First-principles data

We ran r2SCAN+rVV10 on AuSb2H4F16 (#2) and found that its Au magnetic moment is 0.62 Bohr magnetons.

When EuSr3Cl8 (#139) is calculated with r2SCAN+rVV10, the Eu magnetic moment is 6.90 Bohr magnetons.

When EuPb3I8 (#166) is calculated with r2SCAN+rVV10, the Eu magnetic moment is 6.93 Bohr magnetons.

We ran r2SCAN meta-GGA on NiFe3As8 (#10) and found that its Ni magnetic moment is -0.06 Bohr magnetons.

When Zn2CeRbBr8 (#148) is calculated with r2SCAN+U, the Ce magnetic moment is 1.01 Bohr magnetons.

When AuPt2Pd4 (#12) is calculated with r2SCAN meta-GGA, the Pt magnetic moment is 0.26 Bohr magnetons and the Au magnetic moment is 0.04 Bohr magnetons.

We ran r2SCAN meta-GGA on ZnCo5Sc6 (#71) and found that its Zn magnetic moment is -0.09 Bohr magnetons.

We ran r2SCAN meta-GGA on Ni9La2Ba (#166) and found that its Ba magnetic moment is -0.03 Bohr magnetons and its La magnetic moment is -0.06 Bohr magnetons.

When C5H11CoNO7S (#4) is calculated with r2SCAN+rVV10, the Co magnetic moment is 2.56 Bohr magnetons.

We ran r2SCAN meta-GGA on Y5Ru2Pt (I4/mcm) and found that its Ru magnetic moment is 0.07 Bohr magnetons.

When EuGe (Cmcm) is calculated with r2SCAN meta-GGA, the Eu magnetic moment is 6.84 Bohr magnetons and the Ge magnetic moment is -0.04 Bohr magnetons.

We ran r2SCAN meta-GGA on Ni3Fe4V (#71) and found that its V magnetic moment is -1.45 Bohr magnetons.

We ran r2SCAN meta-GGA on Ni6Y12Ge (#204) and found that its Ni magnetic moment is 0.06 Bohr magnetons.

When Cr4InNaS8 (#216) is calculated with r2SCAN meta-GGA, the Cr magnetic moment is 2.79 Bohr magnetons.

When Ru3CoCe2 (#166) is calculated with r2SCAN meta-GGA, the Ce magnetic moment is -0.34 Bohr magnetons, the Co magnetic moment is 1.81 Bohr magnetons and the Ru magnetic moment is 0.35 Bohr magnetons.

We ran r2SCAN meta-GGA on PbGaPuO5 (C2/c) and found that its Pu magnetic moment is 2.74 Bohr magnetons.

When MnMg2LaN4 (#31) is calculated with r2SCAN meta-GGA, the Mn magnetic moment is 1.57 Bohr magnetons.

When Pt2Pu (#227) is calculated with r2SCAN meta-GGA, the Pu magnetic moment is 5.04 Bohr magnetons and the Pt magnetic moment is -0.10 Bohr magnetons.

When Pu2CrNaN4 (#63) is calculated with r2SCAN meta-GGA, the Cr magnetic moment is 1.86 Bohr magnetons and the Pu magnetic moment is 3.89 Bohr magnetons.

When AgFeSc3 (#11) is calculated with r2SCAN meta-GGA, the Fe magnetic moment is 2.24 Bohr magnetons and the Ag magnetic moment is -0.03 Bohr magnetons.

When Rb2LaOsO6 (Fm-3m) is calculated with r2SCAN meta-GGA, the Os magnetic moment is 0.40 Bohr magnetons.

When Mn2MgCsI8 (#148) is calculated with r2SCAN+U+rVV10, the Mn magnetic moment is 4.44 Bohr magnetons.

When RhCoTiSc (#99) is calculated with r2SCAN meta-GGA, the Sc magnetic moment is -0.11 Bohr magnetons, the Ti magnetic moment is -0.16 Bohr magnetons, the Co magnetic moment is 1.43 Bohr magnetons and the Rh magnetic moment is 0.13 Bohr magnetons.

We ran r2SCAN meta-GGA on Ti2NiTe4 (#12) and found that its Ni magnetic moment is -0.69 Bohr magnetons and its Ti magnetic moment is 0.45 Bohr magnetons.